DFT (r2SCAN) predicts that Mg2Co3CrS8 (R-3m) has an average on-site force constant of Mg of 122 N/m, an average on-site force constant of Co of 237 N/m, an average on-site force constant of Cr of 208 N/m and an average on-site force constant of S of 167 N/m.

DFT (r2SCAN) gives RbCr5Se8 (C2/m) an average on-site force constant of Rb of 20 N/m, an average on-site force constant of Cr of 157 N/m and an average on-site force constant of Se of 121 N/m.

DFT (r2SCAN) predicts that AgAuTeS3 (P21/m) has an average on-site force constant of Ag of 46 N/m, an average on-site force constant of Au of 218 N/m, an average on-site force constant of Te of 146 N/m and an average on-site force constant of S of 130 N/m.

r2SCAN+U predicts that Ca2HfVO6 (P21/c) has an average on-site force constant of Ca of 117 N/m, an average on-site force constant of Hf of 383 N/m, an average on-site force constant of V of 348 N/m and an average on-site force constant of O of 188 N/m.

DFT (r2SCAN) gives D022 VPd3 (I4/mmm) an average on-site force constant of V of 96 N/m and an average on-site force constant of Pd of 150 N/m.

DFT (r2SCAN) predicts that Li2CdSnS4 (Pmn21) has an average on-site force constant of Li of 47 N/m, an average on-site force constant of Cd of 92 N/m, an average on-site force constant of Sn of 242 N/m and an average on-site force constant of S of 123 N/m.

DFT (r2SCAN) predicts that RbGa3(SeO3)2F6 (P63mc) has an average on-site force constant of Rb of 13 N/m, an average on-site force constant of Ga of 328 N/m, an average on-site force constant of Se of 581 N/m, an average on-site force constant of O of 262 N/m and an average on-site force constant of F of 130 N/m.

DFT (r2SCAN) predicts that hexagonal tungsten bronze-type aluminum fluoride has an average on-site force constant of Al of 398 N/m and an average on-site force constant of F of 184 N/m.

r2SCAN+rVV10 predicts that K2ZnSiSe4 (Fddd) has an average on-site force constant of K of 21 N/m, an average on-site force constant of Zn of 96 N/m, an average on-site force constant of Si of 257 N/m and an average on-site force constant of Se of 115 N/m.

r2SCAN+rVV10 gives BaSrMgS3 (Pnma) an average on-site force constant of Ba of 80 N/m, an average on-site force constant of Sr of 69 N/m, an average on-site force constant of Mg of 126 N/m and an average on-site force constant of S of 93 N/m.

DFT (r2SCAN) gives Ag2MnS3 (Cc) an average on-site force constant of Ag of 55 N/m, an average on-site force constant of Mn of 173 N/m and an average on-site force constant of S of 101 N/m.

r2SCAN+U gives Cr2TiO5 (Cmcm) an average on-site force constant of Cr of 367 N/m, an average on-site force constant of Ti of 358 N/m and an average on-site force constant of O of 240 N/m.